r²SCAN on HSE06 geometries run on BN in F-43m, C on B's site next to a vacancy of N, charge +1, spin 1/2, about C3v symmetry, nucleus: B with 4 N at 1.56 Å, 3.7 Å from the atom with the most spin, mean of 3 alike finished: quadrupole coupling eQVzz/h of ¹¹B = 0.12 MHz, net spin on the atom (in its Voronoi cell) = 0.002 electrons